DFT results

formula  symmetry  case  method  remark  result
ZnO  P63mc  I on O's site at the inversion domain boundary of the type IDB* on (10-10), charge +1  r²SCAN  not checked against measurements  segregation energy at the site closest to the fault plane (negative = bound) -0.052 eV; E_seg at the most stable site near the fault, negative for binding -0.068 eV
gaseous RuOI  -  name: iodooxoruthenium  PBE0-D3(BJ)//ωB97X-D3(BJ)  not checked against measurements; a ground state's spin is unsure; probably a little low, as the bonds to iodine come out too short  vertical electron affinity 2.04 eV
bare m-ZrO2(-111) with adsorbed HBr  -  molecular adsorbate, areal density 0.75 nm⁻²  ωB97M-V//r2SCAN+rVV10  not checked against measurements; at best metastable, as a reacted form is lower in r2SCAN+rVV10  binding energy to the surface (negative if bound) -0.48 eV
amorphous In-Ga oxide (In:Ga = 1:5)  -  60 Ga atoms, defect-free, quenched sample 2  r2SCAN with semicore states  such values missed their lab check; a learned potential made the glass  average magnitude of the ⁷¹Ga quadrupole coupling constant C_Q over all Ga atoms 17.5 MHz; mean gallium-71 quadrupolar coupling magnitude C_Q for the 34 atoms with 4 oxygen nearest neighbours 17.2 MHz; mean gallium-71 quadrupolar coupling magnitude C_Q for the 20 atoms with 5 oxygen nearest neighbours 19.4 MHz; mean gallium-71 quadrupolar coupling magnitude C_Q for the 6 atoms with 6 oxygen nearest neighbours 12.6 MHz